Computed values

Crystal  Case  Functional  Remark  Electric quadrupole coupling constant C_Q of the O-17 nucleus [MHz]
amorphous InGaZnO4 with a low mass density of 5.24 g cm⁻³  O atom (bonded to 1 In, 2 Ga and 1 Zn; 2.80 Å from the defect) at an O vacancy (charge 0; the missing O was bonded to 1 In and 2 Zn; nearest metals In at 1.7 Å, Zn at 1.7 Å, Zn at 2.9 Å, Ga at 3.1 Å and Ga at 3.3 Å)  LAK on r²SCAN geometries  such values missed their lab check; a learned potential made the glass  -3.17